Compound	Space group	Theory	Rigidity modulus [GPa]	Young's modulus E [GPa]
Al₂ScB₆	#55	r2SCAN	140	339
Ca₂P₂Se₆	#14	r2SCAN	18	45
Al₂GaN₃	#36	r2SCAN	126	314
Ti3VMo	C2/m	r2SCAN	49	131
Ca4As3	Pbam	r2SCAN+rVV10	31	75
ZnCuLaP₂	#156	r2SCAN	40	104
PbCa₂I₆	#166	r2SCAN+rVV10	7	19
TlSmF4	Pnma	r2SCAN	24	64
Co₇Fe	#225	r2SCAN	92	240
Cu₂GeTeS₂	#9	r2SCAN	31	81
AlAgV	#129	r2SCAN	67	171
Ca3Zn2P4	C2/m	r2SCAN	41	102